Calculated properties

Q: What does PBE give for MoRe (Pm-3m)?
A: The density ρ is 15.20 g cm⁻³, the energy relative to the most stable decomposition products is 107 meV per atom, the cohesive energy (E_coh) is 6.98 eV per atom and the electronic density of states at the Fermi level N(EF) is 0.98 per eV per atom.

Task: estimate the r2SCAN result for Tl2TaF6 (F-43m).
Answer: net magnetic moment μ 0.11 μB/atom

Q: What does r2SCAN give for KRhF7 (C2/m)?
A: The theoretical bandgap is 0.15 eV.

Q: What does r2SCAN give for Nb5Se2 (I4/mmm)?
A: The density ρ is 7.61 g cm⁻³, the energy relative to the most stable decomposition products is 9 meV per atom, the cohesive energy (E_coh) is 5.84 eV per atom and the electronic density of states at the Fermi level N(EF) is 0.67 per eV per atom.

Task: estimate the r²SCAN+rVV10 result for La6Sn3Br2Cl4 (P3m1).
Answer: density ρ 5.20 g cm⁻³, energy relative to the most stable decomposition products 30 meV per atom and cohesive energy (E_coh) 4.78 eV per atom

Task: estimate the r²SCAN+U result for TiO2 (Im-3m).
Answer: net magnetic moment μ 0.00 μB/atom

Q: What does r²SCAN+rVV10 give for SrPbBr4 (I4_1/amd)?
A: The net magnetic moment μ is 0.00 μB/atom.

Q: What does r²SCANh give for Li5AlS4 (P2_1/m)?
A: The theoretical bandgap is 4.81 eV.